Computed values

| compound | symmetry | case | theory | remark | energy of substitution [eV] |
|---|---|---|---|---|---|
| GaAlBAs3 | P3m1 | In substituting for Ga, 1 in 9 | DFT (r2SCAN) | - | 0.7 |
| rhombohedral SiC4 | R3m, no. 160 | B_C (site 8 of 8), 1 in 32 | MACE-MPA-0 (machine-learned potential) | - | 0.9 |
| wurtzite AlAs | - | Te_As, 1 in 24 | DFT (LDA) | doubtful: it includes the strain energy of another functional's geometry | 1.3 |
| B2S2Te | I41md | Sb substituting for S, 1 in 12 | DFT-PBE | doubtful | 1.9 |
| orthorhombic AgAlSe2 | I2_12_12_1, no. 24 | Cd_Ag, under -1.5% of biaxial strain in the (100) plane, 1 in 8 | PET-MAD-S 1.6 (machine-learned potential) | - | -0.2 |
| Ba2SrTi3O9 | P4mm | Zr substituting for Ti (site 2 of 3), 1 in 6 | DFT-PBE | - | -0.9 |
| Si3Ge5 | P-43m | Bi substituting for Ge (next to 4 Ge), 1 in 20 | DFT-PBE | - | 1.4 |
| tetragonal RuO2 | P4_2/mnm, no. 136 | Nb_Ru, 1 in 8 | DFT (r2SCAN) | - | -5.1 |
| monoclinic Hg2Zn3S2Se3 | Cm, no. 8 | Ga_Hg (next to 3 S and 1 Se), 1 in 6 | SCAN | doubtful: it includes the strain energy of another functional's geometry | -0.4 |
| BaCuRuAs2 | I-4m2 | Ca substituting for Ba, 1 in 5 | PET-OMat-S (machine-learned potential) | - | 0.6 |
| tetragonal Ba2ZrTiO6 | P4mm, no. 99 | Hf_Ti, 1 in 4 | DFT-PBEsol | doubtful | -1.2 |
| cubic SnSi3C4 | P-43m, no. 215 | P_Sn, 1 in 4 | DFT (LDA) | doubtful: it includes the strain energy of another functional's geometry | -1.5 |
| trigonal Sc2Ge2S5 | P-3m1, no. 164 | Cl_S (next to 3 Ge and 3 Sc), 1 in 20 | rev-vdW-DF2 | - | 0.6 |
| hexagonal Nb2MoN3 | P-6m2, no. 187 | S_N (next to 3 Mo and 3 Nb), 1 in 12 | DFT-PBE | doubtful: it includes the strain energy of another functional's geometry | 2.1 |
| cubic SnSe2O6 | Pa-3, no. 205 | In_Sn, 1 in 4 | DFT-PBE | - | 1.9 |
| hexagonal MoSnS4 | P-6m2, no. 187 | Sb_Sn, 1 in 4 | PBE+D3(BJ) | - | 0.8 |
| trigonal ZrSnSe3Te | P3m1, no. 156 | Bi_Sn, 1 in 4 | PBE+D3(BJ) | - | 0.8 |
| HfC | P63mc | P substituting for C (site 2 of 2), 1 in 16 | DFT-PBE | doubtful | 0.1 |
| SrCuO2 | Cmcm | K substituting for Sr, 1 in 8 | DFT-PBEsol | doubtful | 2.9 |
| trigonal SnSi3Ge4 | P3m1, no. 156 | As_Ge (site 2 of 4), 1 in 16 | DFT (LDA) | - | 0.0 |
| Hf5NbCN5 | P3m1 | Zr substituting for Hf (site 4 of 5), 1 in 15 | r2SCAN+D3(BJ)-ATM | doubtful: it includes the strain energy of another functional's geometry | 0.0 |
| cubic KNaTaNbO6 | F-43m, no. 216 | W_Nb, 1 in 4 | DFT-PBEsol | doubtful | 1.9 |
| rhombohedral BiSbSe2Te | R3m, no. 160 | I_Te, 1 in 7 | revPBE+D3(BJ) | doubtful: it includes the strain energy of another functional's geometry | 0.1 |
| hexagonal WMoSe2Te2 | P-6m2, no. 187 | Ta_Mo, 1 in 4 | DFT (LDA) | doubtful: it includes the strain energy of another functional's geometry | 0.1 |
| Mg4InSb | R-3m | Ga substituting for Sb, 1 in 4 | PET-OMat-S (machine-learned potential) | - | 0.4 |
| monoclinic Sb2SeSTe | P2/m, no. 10 | Pb_Sb (next to 2 S, 1 Se and 3 Te), 1 in 16 | vdW-DF-cx | doubtful: it includes the strain energy of another functional's geometry | -0.4 |
| natrotantite (Na2Ta4O11) | - | Ag_Na, 1 in 4 | DFT (r2SCAN) | - | 3.4 |
| hcp Hf | P63/mmc | Ta substituting for Hf, 1 in 36 | SCAN | doubtful: it includes the strain energy of another functional's geometry | 0.6 |
| GeSiO4 | I41md | Ga substituting for Ge, 1 in 6 | DFT-PBE | doubtful: it includes the strain energy of another functional's geometry | 0.7 |
| tetragonal SnSiGe2 | P-4m2, no. 115 | In_Sn, 1 in 8 | DFT (LDA) | doubtful | 0.2 |
| tetragonal Si2GeSn | P-4m2, no. 115 | Sb_Sn, under +2% of biaxial strain in the (001) plane, 1 in 8 | MACE-MPA-0 (machine-learned potential) | - | 0.2 |
| pyrite-type HAlO2 | - | P_O, 1 in 16 | DFT (r2SCAN) | doubtful | 8.9 |